First-principles data

We ran r²SCAN on Mg$_{5}$Ni$_{4}$Ag [P4/mmm] and found that its net moment is 0.0 μB/atom.
We ran r²SCAN on BaNiGe$_{3}$ [I4mm] and found that its unscreened plasma energy of free electrons is 4.58 eV, its least unscreened plasma energy over polarisations is 3.75 eV, its lowest plasmon is 12.91 eV, its sunlight absorbed by an opaque piece is 43 %, its daylight through a 10 nm film is 22 % and its width of hyperbolic range is 0.00 eV.
When Ca3Rh2Ge4 [C2/m] is calculated with r²SCAN, the reflectance (450 nm) is 44 %, the reflectance (550 nm) is 48 %, the reflectance (633 nm) is 49 % and the reflectance (650 nm) is 48 %.
When LaScPt2Si2 [P-3m1] is calculated with r²SCAN, the field gradient Vzz (La) is -5.45 ×10²¹ V/m², the field gradient's asymmetry (La) is 0.00, the quadrupole coupling size (La) is 27.1 MHz, the highest NQR line (La) is 5.81 MHz, the field gradient Vzz (Sc) is 2.32 ×10²¹ V/m² and the field gradient's asymmetry (Sc) is 0.00.
When C$_{12}$H$_{22}$BN [P2$_{1}$] is calculated with r2SCAN+rVV10, the electrons per atom (filled shells, C 2p) is 3.0, the band centre from the valence band top (filled shells, C 2p) is -3.59 eV, the electrons per atom (filled shells, H 1s) is 0.8, the band centre from the valence band top (filled shells, H 1s) is -3.76 eV, the electrons per atom (filled shells, B 2p) is 2.5 and the band centre from the valence band top (filled shells, B 2p) is -0.77 eV.
When BaBAsS$_{4}$ [Pnma] is calculated with r2SCAN+rVV10, the distance to the next valence band is 0.00 eV.
When SrAs2 [P21/m] is calculated with r2SCAN+rVV10, the sunlight absorbed by an opaque piece is 63 %, the daylight through a 10 nm film is 39 %, the width of hyperbolic range is 0.00 eV and the mean interband ε2 from 800 to 2500 nm is 7.1.
We ran r2SCAN shifted to the HSE06 gap + spin-orbit coupling on CsCl-type RbI [Pm$\bar{3}$m] and found that its refractive index at long wavelengths is 1.82, its electronic permittivity is 3.30, its refractive index at 589 nm is 1.86, its Abbe number is 26, its onset of direct absorption at 1 per μm is 4.54 eV and its theoretical onset above band gap is 0.06 eV. Experiment gives RbI (Fm-3m) a refractive index of 1.615 (at 2000 nm) and an electronic permittivity of 2.6 (table mostly at 300 K).
We ran r2SCAN+rVV10 on Cs$_{3}$Pr$_{2}$HoSe$_{6}$ [C2/m] (remark: 4f levels left out) and found that its theoretical least direct gap is 2.43 eV.
When Li$_{3}$CuNi$_{2}$O$_{6}$ [C2/m] is calculated with r2SCAN+U shifted to the HSE06 gap, the theoretical onset above band gap is 0.27 eV, the onset of direct absorption at 10 per μm is 2.45 eV, the direct absorption at 589 nm is 0.00 per μm and the efficiency of an ideal solar cell 0.5 μm thick by direct absorption is 13.3 %.
We ran r2SCAN+rVV10 on RbAuPSeS$_{2}$ [C2/m] and found that its hole mass (at 17° from a) is 0.70 m_e, its hole mass (along b) is 1.1 m_e and its hole mass (at 17° from the normal to the ab plane) is 3.2 m_e.
When Sc$_{4}$Rh$_{2}$Pd [R$\bar{3}$m] is calculated with r²SCAN, the field gradient Vzz (Rh) is -1.17 ×10²¹ V/m², the field gradient's asymmetry (Rh) is 0.00, the field gradient Vzz (Pd) is -0.85 ×10²¹ V/m², the field gradient's asymmetry (Pd) is 0.00, the quadrupole coupling size (Pd) is 13.5 MHz and the highest NQR line (Pd) is 4.05 MHz.
We ran r²SCAN on Sr$_{3}$Au$_{4}$Si$_{2}$ [C2/m] and found that its elastic constant (C11) is 95.4 GPa, its elastic constant (C12) is 43.4 GPa, its elastic constant (C13) is 43.5 GPa, its elastic constant (C22) is 140 GPa, its elastic constant (C23) is 48.8 GPa and its elastic constant (C33) is 99.9 GPa.
When Sr$_{2}$Ta$_{5}$O$_{9}$ [P4/mmm] is calculated with r²SCAN, the permittivity at 633 nm (ε1) is 0.77 and the permittivity at 633 nm (ε2) is 7.2.
When Ca3Cu2Zn9 [Immm] is calculated with r²SCAN, the electrons per atom (filled shells, Cu 3d) is 9.8, the band centre from the Fermi level (filled shells, Cu 3d) is -3.08 eV, the electrons per atom (filled shells, Zn 3d) is 10 and the band centre from the Fermi level (filled shells, Zn 3d) is -7.47 eV.
We ran r²SCAN on Rb$_{2}$SmTbO$_{4}$ [P2/m] and found that its distance to the next valence band is 0.00 eV.